Calculated properties

According to DD-PBE0, Cs4Pt2S2TeSe [Cm] (at 4 GPa) has a calculated bandgap energy of 2.20 eV.

At the HSE06 level, Ti3Cu4 [I4/mmm] (+0.5% axial strain in the [001] direction) shows a calculated bandgap energy of 0.00 eV.

According to PBEsol, KBaAs [F-43m] (same cell size and shape as KBaP) has a calculated bandgap energy of 1.01 eV.

At the GFN1-xTB (tight binding) level, Ge3Si2C [P3m1] (+1.6% biaxial strain in the (11-20) plane) shows a calculated bandgap energy of 0.00 eV.

At the rVV10 level, TaZrMoS6 [P3m1] shows a calculated bandgap energy of 0.00 eV.

At the HISS level, CaZn2WAs4 [I-42m] (remark: doubtful) shows a calculated bandgap energy of 0.22 eV.

At the HSE06 level, Ca2Pd [I4/mmm] shows a calculated bandgap energy of 0.00 eV.

According to HSE06, In3NAsSb [P3m1] has a calculated bandgap energy of 0.00 eV.